When Bi1 Cs1 K2 (Fm3̄m, cubic) is calculated with HSE, the theoretical band-gap energy is 0.93 eV. When In2 Ir1 Mg4 Ni1 (P6̄m2, hexagonal) is calculated with r²SCAN, the theoretical band-gap energy is 0.00 eV.